First-principles data

At the r2SCAN meta-GGA level, MnCoSi2 (space group P21) shows a maximum atomic magnetic moment μ_max of 1.79 Bohr magnetons, a saturation magnetic polarisation Js of 0.54 T, an unsigned degree of spin polarisation at EF of 68 % and a FM stabilisation energy against the most favourable competing order of 16 meV per magnetic atom.